Simulation summary

crystal  symmetry  theory  onset of direct absorption at 1 per μm [eV]  calculated onset above band gap [eV]  onset of direct absorption at 10 per μm [eV]  direct absorption at 589 nm [per μm]  efficiency of an ideal solar cell 0.5 μm thick by direct absorption [%]
C6H10O3  P32  r²SCAN+rVV10 shifted to the HSE06 gap  6.39  0.12  6.51  0.00  0.0
α-Si3N4  -  r²SCAN shifted to the HSE06 gap  6.57  0.43  7.30  0.00  0.0
monoclinic Gd2Si2O7  P2_1/c, #14  r²SCAN shifted to the HSE06 gap  6.70  0.21  6.92  0.00  0.0
Rb3Ca2F7  I4/mmm  r²SCAN shifted to the HSE06 gap  8.31  0.10  9.71  0.00  0.0
C7H9NO2  P-1  r²SCAN+rVV10 shifted to the HSE06 gap  4.82  0.04  5.01  0.00  0.0
NaSn(C2O4)F·H2O  P-1  r²SCAN+rVV10 shifted to the HSE06 gap  3.95  0.04  4.43  0.00  0.0
monoclinic Na3TlIn2Br6 (sodium thallium indium bromide)  C2/m, #12  r²SCAN+rVV10 shifted to the HSE06 gap  3.50  0.52  3.81  0.00  1.1
monoclinic C8H12CuN4O6V2  P2_1/c, #14  r²SCAN+rVV10 shifted to the HSE06 gap  3.93  0.84  4.43  0.00  1.0